{"formula": "single gas-phase pair of neutral Ge and Ag atoms", "case": "lowest electronic state found", "xc": "scalar-relativistic r²SCAN", "energy separation of the two lowest-lying electronic configurations found at an internuclear distance of 0.8 Å [eV]": 0.76, "energy separation of the two lowest-lying electronic configurations found at an internuclear distance of 1 Å [eV]": 0.70, "energy separation of the two lowest-lying electronic configurations found at an internuclear distance of 1.2 Å [eV]": 0.89, "energy separation of the two lowest-lying electronic configurations found at an internuclear distance of 1.3 Å [eV]": 0.52, "energy separation of the two lowest-lying electronic configurations found at an internuclear distance of 1.4 Å [eV]": 0.23, "energy separation of the two lowest-lying electronic configurations found at an internuclear distance of 1.6 Å [eV]": 0.17}
{"formula": "an isolated pair of neutral Be and Au atoms", "case": "lowest electronic state found", "xc": "scalar-relativistic r²SCAN", "energy separation of the two lowest-lying electronic configurations found at an internuclear distance of 0.7 Å [eV]": 0.92, "energy separation of the two lowest-lying electronic configurations found at an internuclear distance of 0.8 Å [eV]": 0.36}
{"formula": "an isolated pair of neutral Sc and Pd atoms", "case": "lowest electronic state found", "xc": "scalar-relativistic r²SCAN", "energy separation of the two lowest-lying electronic configurations found at an internuclear distance of 0.45 Å [eV]": 0.89, "energy separation of the two lowest-lying electronic configurations found at an internuclear distance of 0.5 Å [eV]": 0.41, "energy separation of the two lowest-lying electronic configurations found at an internuclear distance of 0.6 Å [eV]": 0.29, "energy separation of the two lowest-lying electronic configurations found at an internuclear distance of 0.9 Å [eV]": 1, "energy separation of the two lowest-lying electronic configurations found at an internuclear distance of 1 Å [eV]": 0.88, "energy separation of the two lowest-lying electronic configurations found at an internuclear distance of 1.1 Å [eV]": 0.66}
{"formula": "single gas-phase pair of neutral Kr and Bi atoms", "case": "lowest electronic state found", "xc": "scalar-relativistic r²SCAN", "energy separation of the two lowest-lying electronic configurations found at an internuclear distance of 0.8 Å [eV]": 0.95, "energy separation of the two lowest-lying electronic configurations found at an internuclear distance of 2.4 Å [eV]": 0.56, "energy separation of the two lowest-lying electronic configurations found at an internuclear distance of 2.6 Å [eV]": 0.08, "energy separation of the two lowest-lying electronic configurations found at an internuclear distance of 2.8 Å [eV]": 0.57, "energy separation of the two lowest-lying electronic configurations found at an internuclear distance of 3 Å [eV]": 0.93}